Calculations on Cl segregating to the (21-31) twin boundary of hexagonal close-packed Ru (Ru-site substitution at the loosest site, GB area per solute 0.93 nm²) with r²SCAN (remark: this method missed its lab check) yield a segregation energy relative to a substitutional site in bulk Ru (negative = favorable segregation) of -2.43 eV.